DFT results

LAK on r²SCAN geometries gives an O vacancy holding one H (charge 0; as H on metal; the missing O was bonded to 1 In, 1 Ga and 1 Zn; nearest metals In at 1.9 Å, Zn at 2.0 Å, Ga at 2.3 Å, In at 2.8 Å and In at 3.5 Å) in a-InGaZnO4 (remark: not checked against measurements; a learned potential made the glass; it may ionize in a larger cell; this form is never the stable one in HSE06) an rms width of the whole ESR spectrum from In, Ga and H hyperfine coupling of 341.1 mT, an overall ESR hyperfine broadening from In, Ga and H nuclei (standard deviation σ, single dominant nucleus excluded) of 67.5 mT and a spin-density participation ratio normalised to a cell of about 170 atoms of 0.057.